2H-barium nickelate [P63/mmc, No. 194], +2% biaxial strain in the (0001) plane, other dimensions held / r2SCAN (remark: doubtful) / hole eff. mass (directional harmonic avg.): 2.355 m₀
Hf3NbCN3 [Amm2, No. 38] / r2SCAN / longest C–neighbour distance in the first coordination sphere: 2.255 angstrom
IrAlO4 [I41md, No. 109] / r2SCAN / volume: 9.7 Å³ per atom
In4NAs3 [P3m1, No. 156], on the lattice of In4NP3 / r2SCAN / average nearest-neighbor distance: 2.404 angstrom / As-site bond length averaged over the 4 nearest neighbours: 2.531 angstrom
ordered AlAs0.8P0.2 [I-4, No. 82] / PET-OMAD-S (machine-learned potential) / elastic stiffness c44: 49.18 GPa / Poisson's ratio from the Hill-averaged bulk and shear moduli: 0.274 / empirically predicted hardness HV: 5.640 GPa / longitudinal sound velocity vl (polycrystalline): 5.893 km/s / isotropic aggregate VS: 3.288 km/s / Debye temperature (elastic): 386.8 K
AuAlO2 [R3m, No. 160] / vdW-DF2 / electronic DOS in a window of about ±0.2 eV centered on the Fermi energy: 0.863 states/eV per atom / Fermi velocity averaged over the Fermi surface: 1.139 10⁵ m/s
AuAg [R-3m, No. 166] / EAM (force field) / relative energy E_rel (reference: P21/m structure): -11.90 meV per atom
C2H9N11O8 [C2/c, No. 15], at 2 GPa / rVV10 (remark: without LO-TO splitting) / maximum zone-center phonon frequency (no LO-TO splitting): 3498 cm-1
MnFePd2 [I4/mmm, No. 139] / HSE06 (remark: not the ground state; without LO-TO splitting) / maximum zone-center phonon frequency (no LO-TO splitting): 222 cm-1
Pd4NiAuIn6 [I4/mmm, No. 139] / PBEsol / lowest optical-branch frequency at the BZ center (negative for an imaginary mode): 15.86 cm-1
AsSe2 [P-3m1] / HSE12s (remark: doubtful) / Fermi velocity averaged over the Fermi surface: 8.308 10⁵ m/s
Pt3ZrTeSe7 [P3m1, No. 156], +3% uniaxial strain along [11-20], other dimensions held / HSE06+D3(BJ) / electronic DOS in a window of about ±0.4 eV centered on the Fermi energy: 0.150 states/eV per atom
Cu5Al4 [I4/mmm] / MACE-MPA-0 (machine-learned potential) / bulk modulus B0: 119 GPa
Cd4TaNbO9 [P3c1, No. 158] / PBEsol / enthalpy of formation: -1.94 eV/atom
ordered AuCd0.5Zn0.5 [I4/mmm, No. 139] / MS1 (remark: doubtful: it relaxed to a cell whose proportions differ from the given one's by over 8%) / electronic DOS in a window of about ±0.2 eV centered on the Fermi energy: 0.243 states/eV per atom / Fermi velocity averaged over the Fermi surface: 14.64 10⁵ m/s / relative energy E_rel (reference: P4/mmm structure): 58.85 meV per atom
AlWN3 [Pmc21, No. 26] / r2SCAN / hole eff. mass (directional harmonic avg.): 0.859 m₀ / median photon energy of the optical transitions: 5.621 eV